{"compound": "PtPb2", "space_group": "I4/mcm", "method": "r²SCAN+rVV10", "share of the equilibrium shape on {001} [%]": 0.0}
{"compound": "Ta5Ni4P4", "space_group": "I4/m", "method": "r²SCAN", "share of the equilibrium shape on {001} [%]": 1.9}
{"compound": "CsAgSn3", "space_group": "I4mm", "system": "face: (0 0 1)", "method": "r²SCAN", "share of the equilibrium shape on {001} [%]": 10.8}
{"compound": "Al2GeTe", "space_group": "I-42d", "method": "r²SCAN+rVV10", "share of the equilibrium shape on {001} [%]": 0.0}
{"compound": "BeCdSn2As4", "space_group": "I-42m", "method": "r²SCAN+rVV10", "share of the equilibrium shape on {001} [%]": 4.8}
{"compound": "NdRuAsO", "space_group": "P4/nmm", "method": "r²SCAN", "share of the equilibrium shape on {001} [%]": 5.4}
{"compound": "kesterite CZTSe", "system": "face: (0 0 1)", "method": "r²SCAN", "share of the equilibrium shape on {001} [%]": 0.0}
{"compound": "In2BiAs", "space_group": "P-4m2", "method": "r²SCAN+rVV10", "share of the equilibrium shape on {001} [%]": 0.8}
{"compound": "Gd2BiO2", "space_group": "I4/mmm", "method": "r²SCAN", "share of the equilibrium shape on {001} [%]": 2.5}
{"compound": "BaAg2GeS4", "space_group": "I-42m", "method": "r²SCAN+rVV10", "share of the equilibrium shape on {001} [%]": 24.1}
{"compound": "CoSb2O6", "space_group": "P42/mnm", "method": "r²SCAN", "share of the equilibrium shape on {001} [%]": 5}
{"compound": "NaZn2InTe4", "space_group": "I-42m", "method": "r²SCAN+rVV10", "share of the equilibrium shape on {001} [%]": 1.4}
{"compound": "MoSi2-type Ti2Zn", "space_group": "I4/mmm", "method": "r²SCAN+rVV10", "share of the equilibrium shape on {001} [%]": 12}
{"compound": "chalcopyrite CaGeN2", "method": "r²SCAN+rVV10", "share of the equilibrium shape on {001} [%]": 1}
{"compound": "high-temperature tetragonal La2NiO4", "method": "r²SCAN", "share of the equilibrium shape on {001} [%]": 6.6}
{"compound": "GdCuSb2", "space_group": "P4/nmm", "method": "r²SCAN+rVV10", "share of the equilibrium shape on {001} [%]": 6.2}
{"compound": "Na2MnO3", "space_group": "C2/m", "system": "face: (0 0 1)", "method": "r²SCAN+rVV10", "share of the equilibrium shape on {001} [%]": 1}
{"compound": "BaZnBi2", "space_group": "I4/mmm", "system": "face: (0 0 1)", "method": "r²SCAN+rVV10", "share of the equilibrium shape on {001} [%]": 1}
{"compound": "NbBe3", "space_group": "R-3m", "system": "face: (0 0 1)", "method": "r²SCAN", "share of the equilibrium shape on {001} [%]": 12}
{"compound": "TiBi4", "space_group": "P4/mcc", "method": "r²SCAN+rVV10", "share of the equilibrium shape on {001} [%]": 0.0}
{"compound": "AgMg2GaTe4", "space_group": "I-42m", "method": "r²SCAN+rVV10", "share of the equilibrium shape on {001} [%]": 2.1}
{"compound": "CuHg2BSe4", "space_group": "I-42m", "method": "r²SCAN+rVV10", "share of the equilibrium shape on {001} [%]": 0.0}
{"compound": "γ-TiCu", "space_group": "P4/nmm", "method": "r²SCAN", "share of the equilibrium shape on {001} [%]": 11.6}
{"compound": "CoTh5Se4", "space_group": "I4/m", "method": "r²SCAN", "share of the equilibrium shape on {001} [%]": 22}